Computed values

Formula & Space group & System & Method & Remark & Result \\
\hline
orthorhombic ZnSn$_4$ & Ccce & (001) surface plane, 9.8 Å film & HSE06 hybrid DFT & doubtful: it includes the strain energy of another functional's geometry & surface energy 0.40 J/m^2 \\
Nb4Ru & C2/m & (110) surface, 12.7 Å film & MACE-MPA-0 (machine-learned potential) & - & surface energy 2.40 J/m^2 \\
trigonal Ti$_2$NbRu$_6$Al$_3$ & P$\bar{3}$m1 & Mn$_{Nb}$, 1 in 4 & GGA-PBEsol & - & ΔE$_{sub}$ 0.97 eV \\
L12 TiAl$_3$ & - & Ta$_{Ti}$, 1 in 8 & GGA-PBEsol & doubtful & ΔE$_{sub}$ 0.87 eV \\
tetragonal ZrFe$_4$Si$_2$ & P4$_2$/mnm & (001) surface plane, 5.5 Å film & r2SCAN meta-GGA & - & electronic DOS in a window of about ±0.2 eV centered on the Fermi energy 0.702 states/eV per atom; spin polarization near the Fermi level -12.65 %; highest spin magnetic moment among all atomic sites 2.839 Bohr magnetons \\
orthorhombic TlI$_3$ & Pnma & - & r2SCAN meta-GGA & - & atomic volume 41.8 Å3/atom \\
cubic Cu$_3$Si & Pm$\bar{3}$m & (311) surface plane, 9.7 Å film & WC & - & workfunction 4.54 eV \\
monoclinic BaSrTa$_2$N$_2$O$_4$ & Cm & - & r2SCAN meta-GGA & - & ΔE$_f$ -2.68 eV atom⁻¹ \\
tetragonal Sn$_5$BiSb$_4$ & I4/mmm & - & BLYP & doubtful: it includes the strain energy of another functional's geometry & ΔE$_f$ 0.17 eV atom⁻¹ \\
monoclinic Hf$_2$TeSeH$_2$I$_2$ & Pm & - & evGW0@r2SCAN & - & calculated band-gap energy 2.52 eV \\
Pd$_8$ZnIn$_2$ & - & slab model of the (110) surface, about 12 Å thick (on the ordered crystal's own axes), with Cd for the outermost In & HSE06 hybrid DFT & - & workfunction 4.49 eV \\
trigonal MgCd$_5$Se$_2$Te$_4$ & P3m1 & Sb$_{Te}$ (site 3 of 4), 1 in 12 & DFT-LDA & doubtful: the moment doesn't fit the electron count, so bands are partly filled on this k-mesh & net μ$_{spin}$ per cell 0.553 Bohr magnetons; highest spin magnetic moment among all atomic sites 0.102 Bohr magnetons \\